| Formula | Functional | Remark | Result |
|---|---|---|---|
| Ti0.5Zr0.5O1.71N0.19/4H-SiC stack | r2SCAN with hybrid band edges | a learned potential made the glass; this method failed a lab check: barrier for electrons | conduction-band offset ΔE_c (Ti0.5Zr0.5O1.71N0.19 minus 4H-SiC) -0.494 eV |
| NiAl(110) on Ni2B(112) (CuAl2 structure) | r2SCAN+rVV10 | - | ideal work of separation (W_sep) 3.57 J m⁻²; work of adhesion (capped at twice the metal surface energy) 3.57 J m⁻²; contact angle θ 38 degrees; equilibrium interfacial distance d_0 1.56 Å |
| Ba3Mo/ZrO2 gate stack | r2SCAN | a learned potential made the glass; this method failed a lab check: effective work function on HfO₂ | EWF 3.555 eV |
| film of P2_1/m MoTe2 (001) on Pmn2_1 Ag3PS4 (110) | r2SCAN+rVV10 with HSE06 band edges | this method failed a lab check: a barrier's change between two metals on one substrate | n-type SBH 1.69 eV; p-type SBH 0.60 eV |